[DFT (LDA)] Cu2FePt (P4/mmm) (remark: doubtful: it includes the strain energy of another functional's geometry): energy of mixing from Fe3Pt and Cu3Pt in the Pm-3m structure = 98.31 meV/atom